First-principles data

LaPdGa6 in P4/mmm, structure optimized with r2SCAN by r2SCAN + SOC → (ρ₀λ)_a, constant mean free path 14.6 ×10⁻¹⁶ Ω m², resistivity–mean free path product for transport along c, constant-λ approximation 31.9 ×10⁻¹⁶ Ω m², product of bulk resistivity and electron mean free path ρ_0λ (constant λ, conductivity averaged over directions) 17.8 ×10⁻¹⁶ Ω m²
interstitial H near the interface of amorphous ZrO2 on amorphous SiO2, 1.3 Å into the amorphous SiO2 from interface 1, bonded to 1 O at charge +1, bonded to 1 Si at charge -1 by HISS (remark: one site in one model; its depth differs with its charge; the same calculation in HSE06 missed its lab check) → thermodynamic charge-state transition energy (+1/-1) measured from the valence band top of amorphous ZrO2 4.37 eV
hydroxylated monoclinic HfO2(-111), with 2.3 terminal OH and 2.3 bridging OH per nm², reaction O-H* + AlMe2(OiPr) → O-AlMe(OiPr)* + CH4 (first ligand exchange), cell area 1.31 nm² by r2SCAN+rVV10 → position of the slab's highest filled level on the vacuum scale following the reaction and release of any volatile product -6.71 eV, slab ε_LUMO referenced to the vacuum level (after the step, any evolved gas removed) -1.94 eV, change in slab dipole per cell along the outward normal from before to after the step, once any volatile product has left 0.18 e Å
zinc-blende BP in F-43m, interstitial Ni, neutral by PBEsol → direction-independent on-site spring constant k of nickel 6.9 eV/Å²
gaseous CoCp(CO)(NH3), name: ammine(carbonyl)(cyclopentadienyl)cobalt by ωB97M-V//ωB97X-D3(BJ) (remark: not checked against measurements; a ground state's spin is unsure) → first vertical ionization energy 6.23 eV, adiabatic ionization potential 5.79 eV
the gas-phase dissociative electron attachment e⁻ + Nb(NH2) → Nb + NH2⁻ by B2GP-PLYP-D3(BJ)//ωB97X-D3(BJ) (remark: not checked against measurements) → thermochemical onset at 0 K 3.27 eV
Co at the Σ5 (210)[001] symmetric tilt grain boundary in fcc Cu, substituting on the most open Cu site, one solute atom per 0.86 nm² by r2SCAN (remark: this method missed its lab check) → segregation energy from substitutional solution in bulk copper (negative when the solute is bound) 0.00 eV
alpha-SnO, pair made of a H interstitial defect and a H interstitial defect, charge +2, atom: Sn with 3 O at 2.11 to 2.22 Å, 2.5 Å from the defect by r2SCAN ΔSCF (remark: such values missed their lab check, which had only other elements) → E_B(Sn 3d) − E_B(Sn 3d, perfect crystal) 0.44 eV, initial-state component of the tin 3d XPS chemical shift, referenced to the defect-free host 0.60 eV, ΔE_B(Sn 3d) due to final-state effects (vs. the pristine host) -0.16 eV
atomic sulfur adsorbed on suspended monolayer 2H-WS2 subjected to 4% equibiaxial tension by rev-vdW-DF2 (remark: not checked against measurements) → binding energy of the free neutral atom to the sheet (positive if bound) 2.02 eV
gas-phase reaction SiH3I → SiHI + H2 by RPBE//PBE0-D3(BJ) (remark: the same calculation in ωB97M-V missed its lab check on main-group barriers) → activation enthalpy at 298 K (one step) 216.4 kJ/mol
Cu3Al in Pmmn, with the a axis shorter than b by PBEsol (remark: not checked against measurements) → squared Drude plasma frequency (ħω_p)² along a 78.8 eV², squared Drude plasma frequency (ħω_p)² along b 56.4 eV², ħ²ω_p² (Drude, E ∥ c) 59.6 eV²
La-doped, O-deficient tetragonal HfO2 (P42/nmc) with La on 18.8% of cation sites and compensating vacancies on 4.69% of O sites, fully relaxed, single Hf26La6O61 SQS by PBEsol (remark: the same calculation in r2SCAN+rVV10 missed its lab check; the polar phase is strongly distorted; the tetragonal cell is distorted, and is tetragonal only on average) → relative energy with respect to the ferroelectric Pca2_1 phase -43.4 meV per formula unit
cleavage of the AlH–Cl bond in gas-phase AlHCl by ωB97M-V//ωB97X-D3(BJ) (remark: not checked against measurements) → dissociation energy at 0 K 3.53 eV
neutral S atom interacting with a neutral Ar atom in vacuum, lowest state identified, negative values mean the argon end is negative by scalar-relativistic r2SCAN → dipole moment μ at an interatomic distance of 0.45 Å 0.40 D, dipole moment μ at an interatomic distance of 0.5 Å 0.42 D, dipole moment μ at an interatomic distance of 0.6 Å 0.63 D, dipole moment μ at an interatomic distance of 0.7 Å 2.15 D, dipole moment μ at an interatomic distance of 0.8 Å 1.57 D, dipole moment μ at an interatomic distance of 0.9 Å 1.73 D
[Ni(C6H5O7)(H2O)3]⁻(aq), octahedral, triplet, ligand bound by 1 alcohol OH and 2 carboxyl O, protonated at coordinated alcohol O; ligand, in any protonation state: citrate by B3LYP-D4/C-PCM with no outer waters → largest harmonic wavenumber 3823 cm^-1
5-layer stack of InSe in AbbA BccB CaaC AbbA BccB stacking, stacking written from the bottom layer up, anion sites capitalized by LDA (remark: not checked against measurements) → unit-cell parameter frozen at the single-layer value 3.951 Å, electrostatic potential step Δφ across the slab (vacuum above minus below) -41.3 mV, vertical electric polarisation P_2D (upwards taken as positive) -0.366 pC/m
HfZrO4 in Cmmm, Gd on Hf's site, with the pure elements as reservoirs by r2SCAN with HSE06 band edges (remark: the guest's 4f shell is frozen; not checked against measurements) → formation energy for E_F in the middle of the band gap 1.36 eV, most stable charge state with the Fermi level at midgap -1 e
neutral Y atom interacting with a neutral W atom in vacuum, lowest unrestricted SCF solution located by scalar-relativistic ωB97M-V (remark: unlike r2SCAN's) → 2M_S at R = 1.8 Å 3
reaction MoH2(EtCp)2* + H* → MoH2(EtCp)* + EtCpH* on Mo(110), EtCpH: 1-ethylcyclopentadiene by RPBE//rev-vdW-DF2 (remark: a much lower path may exist; only an estimate, as no saddle converged) → energy barrier measured from the isolated adsorbed reactants 2.47 eV
bimolecular gas-phase addition step CH3OH + MoO2I2 → MoO(CH3O)(OH)I2 by ωB97M-V//ωB97X-D3(BJ) → Eckart tunneling coefficient of the highest-lying transition state at 100 °C 3.8, Eckart tunneling coefficient of the highest-lying transition state at 200 °C 2.2, Eckart tunneling coefficient of the highest-lying transition state at 300 °C 1.7, Eckart tunneling coefficient of the highest-lying transition state at 400 °C 1.4
SiF4 + BH3 → SiHF3 + BH2F TS (ligand exchange, gas phase), singlet PES by ωB97X-D3(BJ) → imaginary-mode wavenumber (magnitude) 119 cm^-1, bond length d_Si–B of the additional bond between the two reacting species 2.30 Å, Mayer bond order (MBO) of the additional Si–B bond linking the reactants 0.22, Hirshfeld partial charge summed over the first reactant's atoms 0.02 e
Ru(0001) (clean surface), tetrakis(dimethylamido)hafnium adsorbed on a full inhibitor layer of ethanethiol (bound by EtSH → C2H5S* + ½ H2; 6.3 per nm²), less one molecule per cell,, surface cell area 1.57 nm² by transition-state theory on optB88-vdW//r2SCAN+rVV10 (remark: not checked against measurements; with estimated vibrations) → log10(k_des/s⁻¹) for molecular desorption at 150 °C 10.6, log10(k_des/s⁻¹) for molecular desorption at 250 °C 12.3
bare Ge(100), with buckled dimers (p(2×2)), Cl atom (bonded to Ge of the surface) of the adsorbed product of the step MoO2Cl2 → MoO2Cl* + Cl*, coverage 0.78 per nm² by HSE06 ΔSCF on r2SCAN+rVV10 geometries (remark: not checked against measurements; the product may have lower forms) → Cl 2p3/2 core-electron binding energy shift (ΔCEBE) relative to Cl bound to Mo in an isolated MoO2Cl2 molecule -3.62 eV
gas-phase dissociative electron attachment e⁻ + PhEt → Ph + C2H5⁻, parent molecule: ethylbenzene by PBE0-D3(BJ)//ωB97X-D3(BJ) (remark: not checked against measurements) → thermochemical onset at 0 K 4.59 eV
F-doped silicon oxide (SiOF) with 7 at.% F (amorphous Si36F8O68 model), one H2O molecule, in one cell's bottleneck window, ringed by 10 silicon and 10 oxygen atoms, centered 2.37 Å from the nearest atom of the unperturbed matrix, closest approach 1.80 Å between hydrogen and fluorine by PBE0-D3(BJ) on r2SCAN+rVV10 geometries (remark: not checked against measurements; the glass is a bond-switching model) → activation energy for permeation, from the gas phase to the top of the easiest path through the glass -0.13 eV, energy barrier for diffusion along the easiest path through the glass (highest point minus lowest-energy site) 0.29 eV
bare, unpassivated amorphous InGaZnO4, surface O atom (bonded to Zn, and to Ta of the adsorbate; 0.3 Å below the adsorbate-free surface's top heavy atom) beside the adsorbed product of the step Ta(NMe2)5 → Ta(NMe2)4* + NMe2*, 0.86 nm⁻² coverage by r2SCAN ΔSCF on r2SCAN+rVV10 geometries (remark: its lab check passed, but had no case like this; one small patch, and a learned potential made the glass; the product may have lower forms) → O 1s binding energy (referenced to the vacuum level of the adsorbate-free surface, calibrated to one measured line) 535.70 eV, ΔBE(O 1s) vs. the substrate peak -0.33 eV, O 1s initial-state shift vs. the substrate line -0.18 eV, final-state (screening) contribution to the O 1s binding energy shift from the substrate line -0.15 eV
neutral Al atom interacting with a neutral K atom in vacuum, lowest potential curve found, separated-atom asymptote set to zero by scalar-relativistic LDA (remark: not checked against measurements) → potential energy of interaction with the atoms 2.6 Å apart -0.198 eV, potential energy of interaction with the atoms 2.8 Å apart -0.558 eV
gaseous C2F3, name: trifluorovinyl radical by CCSD(T)//ωB97X-D3(BJ) (remark: a ground state's spin is unsure) → adiabatic ionization potential 10.11 eV
gas-phase dissociation AlMe3(C2H4) → AlMe2(C2H4) + CH3 by CCSD(T)//ωB97X-D3(BJ) (remark: not checked against measurements) → dissociation energy at 0 K 2.74 eV
amorphous Ga-Zn-O with Ga:Zn = 1:1, Ga atom (neighbours O at 1.81, 1.81, 1.86 and 1.92 Å; nearest metal Zn at 2.95 Å; 4.54 Å from the defect) at an O vacancy (charge +1; the missing O was bonded to 2 Ga and 1 Zn; nearest metals Ga at 1.7 Å, Ga at 1.9 Å, Zn at 2.6 Å, Zn at 2.8 Å and Ga at 3.3 Å) by r2SCAN (remark: a learned potential made the glass; it may ionize in a larger cell; this form is never the stable one in HSE06) → s-orbital spin population in the atom's PAW sphere 0.005 electrons, p-projected spin density integrated over the atomic PAW sphere 0.005 electrons, d-projected spin population within the atomic PAW sphere 0.001 electrons
clean (111) facet of Cu2O, ordered monolayer of the thiol C12H10S (R-SH → RS* + H*, R = biphenyl-4-yl, H* on a surface anion), packing density 4.84 molecules/nm², 3 per supercell by optB88-vdW on rev-vdW-DF2 geometries (remark: not checked against measurements; a non-stoichiometric surface may be more stable; the molecules pull a cation off the surface, and may etch it) → grafting energy per molecule from the vapour onto the ungrafted surface (favourable when negative) -2.46 eV
gas-phase dissociation Pd(allyl)F → Pd(allyl) + F by r2SCAN-D4//ωB97X-D3(BJ) (remark: not checked against measurements) → dissociation energy at 0 K 4.68 eV